With PET-MAD-S 1.6 (machine-learned potential), we obtain for cristobalite-type boron arsenate ((110) biaxial strain, ε = -2.4%) a min. optical phonon freq. at Γ (imag. as negative) of 213.0 cm-1, an average lattice thermal conductivity at 300 K of 39.72 W/(m K), a κL (⊥ c, 300 K) of 42.33 W/(m K), a κL,c(300 K) of 34.52 W/(m K) and an isotopically pure lattice thermal conductivity κ_pure at 300 K, averaged over x, y and z of 39.85 W/(m K).

Calculations on Ni2AgGa2 [No. 164] with HSE yield a formation energy of -0.14 eV/atom.